Crystal & Space group & Case & Method & Remark & Isotropic ²⁹Si hyperfine coupling a [MHz] & Axial ²⁹Si hyperfine coupling b (A∥ = a + 2b) [MHz] \\
\hline
diamond cubic Si & Fd-3m & Ge on Si's site next to interstitial C, charge -1, spin 1/2, about Cs symmetry, nucleus: Si with 1 C at 1.80 Å, 2 Si at 2.32 Å and 1 Ge at 2.47 Å, 3.02 Å from the atom with the most spin & PBEsol on HSE06 geometries & the isotropic part lacks core polarization & -60.7 & -0.90 \\
zinc-blende SiGe & #216 & P$_\text{Ge}$–V$_\text{Si}$ complex, an ordered alloy, charge 0, spin 1/2, about Cs symmetry, nucleus: Si with 4 Ge at 2.40 Å, 6.08 Å from the atom with the most spin & r2SCAN on HSE06 geometries & the isotropic part lacks core polarization & -13.7 & -2.10 \\
4H-carborundum & - & Si$_\text{C}$–H$_\text{i}$ complex, 4H polytype, charge 0, spin 1/2, on the hexagonal site of C, about Cs symmetry, nucleus: Si with 3 C at 1.87 Å and 1 Si at 2.15 Å, 2.5 Å from the atom with the most spin, mean of 2 alike & r2SCAN on HSE06 geometries & this charge is never the stable one; the isotropic part lacks core polarization & -30.5 & -2.90 \\
β-Si3N4 & P63/m & Cr on Si's site, charge +1, spin 1/2, about Cs symmetry, nucleus: Si with 4 N at 1.72 to 1.76 Å, 3.04 Å from the atom with the most spin, mean of 3 alike & HSE06 hybrid DFT & the isotropic part lacks core polarization & -21.0 & -1.70 \\
sinoite (disilicon dinitride oxide) & - & Al$_\text{Si}$, charge 0, spin 1/2, about C1 symmetry, nucleus: Si with 1 O at 1.61 Å and 3 N at 1.71 to 1.76 Å, 1.76 Å from the atom with the most spin, mean of 2 alike & HSE06 hybrid DFT & the isotropic part lacks core polarization & 25.9 & 0.19 \\
α-quartz SiO2 & P3221 & vacancy of Si next to interstitial H, charge -2, spin 1/2, about C1 symmetry, nucleus: Si with 4 O at 1.60 to 1.68 Å, 3.86 Å from the atom with the most spin & PBEsol on HSE06 geometries & the isotropic part lacks core polarization & -1.66 & -0.70 \\
HfSiO4 & I41/amd & vacancy of Hf next to a vacancy of O, charge -3, spin 1/2, about Cs symmetry, nucleus: Si with 3 O at 1.63 Å, with the most spin & DD-PBE0 on HSE06 geometries & the isotropic part lacks core polarization & -848 & -53.3 \\
gallium mononitride (GaN) & - & Si$_\text{N}$, charge 0, spin 1/2, about C1 symmetry, nucleus: Si with 4 Ga at 2.22 to 2.31 Å, part of the defect and with the most spin & PBEsol on HSE06 geometries & the isotropic part lacks core polarization & -26.9 & -54.1 \\